| compound | space group | system | lab value | functional | remark | result |
|---|---|---|---|---|---|---|
| TaO2 | I4_1/a | Sc dopant on a Ta site (Sc(Ta)), 1 of 8 replaced | - | r2SCAN meta-GGA | - | cell parameter a 9.667 Å; c 6.030 Å; average distance from the dopant site to its 6 nearest neighbors 2.116 Å; relative variation of the volume per atom 0.738 % |
| Sr4Cu2Al3 | C2/m | (0 1 0) slab, 6.0 Å thick | - | optPBE-vdW | - | work function 2.83 eV |
| Mg2HgZnTe4 | P3m1 | - | - | AM05 | doubtful: it includes the strain energy of another functional's geometry | formation enthalpy -0.50 eV per atom |
| B-Nb2O5 | - | Ni dopant on a Nb site (Ni(Nb)), 1 of 8 replaced | Nb2O5 (phase not stated): band gap = 3.4 eV (n-type) | HSE06 hybrid DFT | - | calculated largest eigenvalue gap in the neighborhood of the Fermi level 2.148 eV; calculated electronic gap between occupied and empty levels 2.148 eV; M_tot per cell 1 μB; largest local magnetic moment (spin contribution) 0.859 μB |
| WPt2Al4 | C2/m | - | - | r2SCAN meta-GGA | - | cell parameter a 7.411 Å; b-axis lattice constant 4.278 Å; c 7.325 Å; D_calc 10.36 g/cm3; average nearest-neighbor distance 2.539 Å; average bond length from W to its 14 closest atoms 2.823 Å |
| Cu4Zn3 | I4/mmm | Mg dopant on a Zn site (Mg(Zn)) (next to 6 Cu and 8 Zn), 1 of 15 replaced | - | r²SCAN+rVV10 | - | substitution energy 0.10 eV |
| Hf5RhSb2 | I4/mcm | (1 0 1) slab, 4.9 Å thick | - | HSE06 hybrid DFT | - | work function 4.08 eV |
| TaRu5Al4 | P4/mmm | Mn dopant on a Ru site (Mn(Ru)) (next to 4 Al, 6 Ru and 4 Ta), 1 of 20 replaced | - | r2SCAN meta-GGA | - | DOS within ~0.4 eV of E_F 0.554 states/eV per atom |
| Pb2TiNbO6 | P4/mmm | Ru substituting for Ti, 1 in 4 | - | HSE06 hybrid DFT | - | DOS within ~0.4 eV of E_F 0.128 states/eV per atom |
| In3Te4 | R-3m | Zr dopant on an In site (Zr(In)) (site 2 of 2), 1 of 12 replaced | - | rev-vdW-DF2 | - | DOS within ~0.4 eV of E_F 0.296 states/eV per atom |
| PtNi6Zn2 | C2/m | - | - | DFT (PBEsol) | - | formation enthalpy -0.14 eV per atom |
| YSiO | R-3m | neutral N interstitial defect (N(i)), 24-site supercell, all Δμ = 0 relative to the elemental phases | - | DFT (PBEsol) | - | ΔE_f 0.60 eV |
| 1T-HfTe2 | P-3m1 | Sb substituting for Te, 1 in 18 | - | HSE06+D3(BJ) | - | substitution energy 1.45 eV |
| MnCoPtNi6 | Cm | - | - | r2SCAN meta-GGA | - | total magnetic moment per atom 1.12 μB/atom |
| LaPd2Ga | R-3m | (10-10) slab, 7.6 Å thick | - | SevenNet-l3i5 (machine-learned potential) | - | surface energy per unit area 0.89 J m⁻² |
| Ga3AlP2Sb2 | R3m | (11-20) slab, 10.2 Å thick | - | r2SCAN meta-GGA | - | average nearest-neighbor distance 2.423 Å; slab thickness d between the centres of the outermost atoms 9.198 Å; smallest interatomic separation 2.316 Å |